Calculated properties

Compound & System & Functional & Remark & d(H–Si) of the new bond in the product [angstrom] \\
\hline
methylated a-SiO$_{2}$ (SiOCH model) with 2.8 Si-CH$_{3}$ and 1.4 OH per nm² & reaction C4H7O2* + H2 → nPrCOOH + H* at a full inhibitor layer of butanoic acid (bound by nPrCOOH + OH* → C4H7O2* + H2O; 0.7 per nm²), 1.45 nm² cell & r2SCAN+rVV10 & one patch of a glass that a learned potential made; the slab may have a lower form & 1.47 \\